We ran r²SCAN+rVV10 on Fe adatom on a free-standing 1T-PtSe2 monolayer containing a single top-layer Se vacancy (landing site when arriving from above, periodic 47-atom sheet) and found that its highest filled level relative to the vacuum (on the atom's side) is -5.04 eV and its lowest empty level relative to the vacuum (on the atom's side) is -4.53 eV.
When one Cu atom on defective free-standing monolayer 1H-MoS2 (a single V_S in the upper face) under 2% biaxial tension (landing site when arriving from above, periodic 80-atom sheet) is calculated with r²SCAN+rVV10, the highest filled level relative to the vacuum (on the atom's side) is -5.35 eV and the lowest empty level relative to the vacuum (on the atom's side) is -5.01 eV.
We ran HSE06+rVV10 on r²SCAN+rVV10 geometries on single Sb atom on free-standing ML h-BN with an B-rich 5-7 tilt grain boundary (B-B bonds, misorientation 21.8°) (landing site when arriving from above, periodic 96-atom sheet) (remark: the cell has a second, opposite boundary) and found that its highest filled level relative to the vacuum (on the atom's side) is -5.34 eV and its lowest empty level relative to the vacuum (on the atom's side) is -3.10 eV.
When Fe adatom on a free-standing 1T-HfSe2 monolayer with a nearest-neighbour Se divacancy across the layer, one vacancy in the top and one in the bottom face (adsorption configuration, supercell of 46 atoms excluding the adatom) is calculated with r²SCAN+rVV10 (remark: the spin state depends on the k-mesh), the highest filled level relative to the vacuum (on the atom's side) is -4.94 eV and the lowest empty level relative to the vacuum (on the atom's side) is -4.81 eV.
We ran r²SCAN+rVV10 on one Ni atom on free-standing monolayer 1H-MoSe2 with two Se vacancies, one in each face and as close as they can be (where it lands, in a periodic sheet of 79 atoms) and found that its highest filled level relative to the vacuum (on the atom's side) is -5.43 eV and its lowest empty level relative to the vacuum (on the atom's side) is -4.28 eV.
We ran r²SCAN+rVV10 on single Co atom on freestanding monolayer h-BN with a tetravacancy (one B and its three nearest neighbours missing) (adsorption configuration, supercell of 68 atoms excluding the adatom) and found that its highest filled level relative to the vacuum (on the atom's side) is -3.48 eV and its lowest empty level relative to the vacuum (on the atom's side) is -2.16 eV.
We ran HSE06+rVV10 on r²SCAN+rVV10 geometries on Hf adatom on a free-standing 1T-SnS2 monolayer with a nearest-neighbour S divacancy across the layer, one vacancy in the top and one in the bottom face (adsorption configuration, supercell of 46 atoms excluding the adatom) and found that its highest filled level relative to the vacuum (on the atom's side) is -6.31 eV and its lowest empty level relative to the vacuum (on the atom's side) is -4.70 eV.
When Mo adatom on a free-standing 1T-HfS2 monolayer containing a single top-layer S vacancy (landing site when arriving from above, periodic 47-atom sheet) is calculated with r²SCAN+rVV10, the highest filled level relative to the vacuum (on the atom's side) is -5.49 eV and the lowest empty level relative to the vacuum (on the atom's side) is -4.66 eV.
When single Bi atom on suspended 1H-MoS2 monolayer with a 21.8° 5-7 tilt grain boundary having S-S bonds (adsorption configuration, supercell of 120 atoms excluding the adatom) is calculated with r²SCAN+rVV10 (remark: the cell has a second, opposite boundary), the highest filled level relative to the vacuum (on the atom's side) is -5.18 eV and the lowest empty level relative to the vacuum (on the atom's side) is -5.12 eV.
We ran HSE06+rVV10 on r²SCAN+rVV10 geometries on one Ir atom on free-standing pristine monolayer InSe (where it lands, in a periodic sheet of 64 atoms) and found that its highest filled level relative to the vacuum (on the atom's side) is -5.88 eV and its lowest empty level relative to the vacuum (on the atom's side) is -4.26 eV.
When Al adatom on freestanding 1T-PtSe2 (monolayer) with an isolated Pt vacancy (landing site when arriving from above, periodic 47-atom sheet) is calculated with r²SCAN+rVV10, the highest filled level relative to the vacuum (on the atom's side) is -4.87 eV and the lowest empty level relative to the vacuum (on the atom's side) is -4.59 eV.
We ran r²SCAN+rVV10 on one potassium atom on an unsupported, defect-free monolayer of GaSe (adsorption configuration, supercell of 64 atoms excluding the adatom) (remark: the spin state depends on the k-mesh) and found that its highest filled level relative to the vacuum (on the atom's side) is -2.44 eV and its lowest empty level relative to the vacuum (on the atom's side) is -2.36 eV.
We ran HSE06+rVV10 on r²SCAN+rVV10 geometries on InSe monolayer, free-standing, with one top-side Se point vacancy and one Sb atom (landing site when arriving from above, periodic 63-atom sheet) and found that its highest filled level relative to the vacuum (on the atom's side) is -6.24 eV and its lowest empty level relative to the vacuum (on the atom's side) is -5.34 eV.
We ran r²SCAN+rVV10 on one Cs atom on a free-standing 1H-WSe2 sheet with an isolated W vacancy (landing site when arriving from above, periodic 80-atom sheet) and found that its highest filled level relative to the vacuum (on the atom's side) is -3.97 eV and its lowest empty level relative to the vacuum (on the atom's side) is -3.62 eV.
When lone Sn atom on a substrate-free pristine 1T-SnS2 single layer (adsorption configuration, supercell of 48 atoms excluding the adatom) is calculated with r²SCAN+rVV10, the highest filled level relative to the vacuum (on the atom's side) is -5.17 eV and the lowest empty level relative to the vacuum (on the atom's side) is -4.67 eV.
When lone Ca atom on a substrate-free pristine 1T-PtS2 single layer (adsorption configuration, supercell of 48 atoms excluding the adatom) is calculated with HSE06+rVV10 on r²SCAN+rVV10 geometries, the highest filled level relative to the vacuum (on the atom's side) is -4.78 eV and the lowest empty level relative to the vacuum (on the atom's side) is -3.60 eV.